Simulation summary

compound, space group, theory, remark, result
rhombohedral Ga3TiO6, "R3, no. 146", PBE, doubtful, density of states within about 0.4 eV of the Fermi level 0.318 states/eV per atom; spin polarisation near the Fermi level 90.12 %
orthorhombic Sn2Zn6La2Ge, "Amm2, no. 38", LAK, -, density of states within about 0.4 eV of the Fermi level 0.174 states/eV per atom